Computed values

In on Ga's site next to Zn on Ga's site in beta-Ga2O3 (space group C2/m) (charge 0, spin 1/2, on the Ga site with 4 O at a mean 1.84 Å and the Ga site with 6 O at a mean 2.00 Å, about Cs symmetry, nucleus: In with 6 O at 2.07 to 2.20 Å, part of the defect, 3.7 Å from the atom with the most spin) was studied in r2SCAN on HSE06 geometries (remark: the isotropic part lacks core polarization), where its isotropic hyperfine coupling constant a_iso for ¹¹⁵In equals -14.1 MHz and its ¹¹⁵In dipolar hyperfine coupling T (A∥ = A_iso + 2T) equals -0.52 MHz.

An O atom (bonded to 3 Ga; 3.07 Å from the defect) at interstitial H (charge -1; as a hydroxyl; nearest metals Ga at 2.4 Å, Zn at 2.7 Å, Ga at 2.7 Å, Ga at 3.0 Å and Zn at 3.1 Å) in amorphous Ga-Zn oxide (Ga:Zn = 2:1) was studied in DFT-r2SCAN (remark: not checked against measurements; a learned potential made the glass; metals trap two of the electrons; without the cell's charged background, about 0.2 eV higher per unit of positive charge; with the core hole its sign may differ), where its initial-state oxygen 1s core-electron binding energy minus its mean value in the film without defects equals -0.04 eV and its initial-state contribution to the O 1s binding energy shift, referenced to the same atom with no defect present equals -0.35 eV.